First-principles data

formula & symmetry & case & theory & result \\
\hline
CSe$_2$ & R$\bar{3}$c, No. 167 & P = 1 GPa & LDA & mean atomic volume 23 Å3/atom \\
Ir$_4$AgGa$_3$ & P4/mmm, No. 123 & - & PBEsol & formation energy from the elements -0.2 eV per atom \\